## SrZn2AlSi (Imm2)
HSE06 results
density of states within about 0.2 eV of the Fermi level: 0.182 states/eV per atom
shear modulus (Hill average): 50.54 GPa
Young's modulus (Hill average): 119.3 GPa
Poisson's ratio (Hill average): 0.180
longitudinal speed of sound in a polycrystal: 5.331 km/s
transverse speed of sound in a polycrystal: 3.329 km/s